First-principles data

ordered In0.5Al0.5N (space group Pmc2_1)
functional: MACE-MPA-0 (machine-learned potential)
energy of formation: -0.68 eV/atom

PbSi5Ge6 (space group P3m1), point defect Sb_Ge (site 2 of 6), 1 out of 18
functional: LDA
remark: doubtful: it includes the strain energy of another functional's geometry
substitution energy: 0.87 eV

Pt3Pd2 (space group C2/m), point defect Ni_Pd, 1 out of 12
functional: PBE
net spin moment of the cell: 2.395 μB
largest spin moment on one atom: 0.778 μB

MnP (space group Pnma), (100) surface, 5.2 Å film
functional: PBEsol
work function: 4.95 eV